Simulation summary

crystal	symmetry	case	functional	remark	surface energy per unit area [J m-2]	lab value
Ag-Cu-Al compound Ag2CuAl	Cm, #8	(010)-oriented surface, 4.4 Å thick film	DFT (r2SCAN)	-	1.35	-
indium yttrium aluminum nitride InYAl2N4	P3m1, #156	(11-20)-oriented surface, 8.5 Å thick film	DFT-PBE	-	0.91	-
Si3C	R3m	(11-20) surface, 6.8 Å film	MACE-MPA-0 (machine-learned potential)	-	0.99	-
titanium tantalum aluminum carbide TiTaAlC	P63mc, #186	(11-20)-oriented surface, 7.7 Å thick film	DFT-PBE	-	2.71	-
molybdenum (Mo)	-	(110)-oriented surface, 6.7 Å thick film	PW91	doubtful: it includes the strain energy of another functional's geometry	2.89	Mo (bcc, Im-3m): mean surface energy 2.2 J/m²
Pb2SSe	P4/nmm	(100) surface, 6.4 Å film	PET-OMAD-S (machine-learned potential)	-	0.55	-
Hf-Zr compound HfZr	P-6m2, #187	(11-20)-oriented surface, 7.9 Å thick film	DFT-PBEsol	-	1.94	-
niobium disulfide (NbS2)	P42/mnm, #136	(100)-oriented surface, 6.0 Å thick film	DFT-PBEsol	-	-0.07	-
Fe-Pt-Ni compound FePt2Ni	Pmmm, #47	(110)-oriented surface, 6.5 Å thick film	EAM (force field)	-	2.42	-
hcp iridium (10-10) surface	-	11.8 Å thick film	DFT (r2SCAN)	-	2.47	-
Li3Cl2I (100) surface	I4/mmm, #139	7.8 Å thick film	LAK	doubtful: it includes the strain energy of another functional's geometry	0.17	-
rhombohedral bismuth (0001) surface	-	7.8 Å thick film	PBEsol+SOC	doubtful: it includes the strain energy of another functional's geometry	0.25	Bi (phase not stated): mean surface energy 0.55 J/m² (523 K)